F2HNa (001) (space group Pnnm), 6.9 Å film / DFT (PBEsol) / electron affinity χ: 1.62 eV
S2Se2SnZr (space group C2/m), isolated sheet, 2 layers / HSE06+D3 / electron affinity χ: 6.03 eV
LaSSeTl (11-20) (space group R3m), 8.6 Å film / hybrid DFT (HSE06) / electron affinity χ: 2.17 eV
Tl4InI5 (thallium indium iodide) (space group Immm), (010)-oriented surface, 6.9 Å film / DFT (r2SCAN) / electron affinity χ: 2.35 eV
S3Se2Zn5 (100) (space group Imm2), 3.9 Å film / DFT (r2SCAN) / electron affinity χ: 3.04 eV
CuInS2 (space group R3m), (11-20) surface, 5.8 Å film / N12-SX / electron affinity χ: 4.08 eV; vs experimental value: CuInS2 (chalcopyrite, I-42d): electron affinity 4.04 eV
Au2PRbSe4 (010) (space group I222), 8.0 Å film / DFT (r2SCAN) / electron affinity χ: 3.36 eV
GeO6SiSn (11-20) (space group P312), 9.6 Å film / DFT (PBEsol) / electron affinity χ: 6.22 eV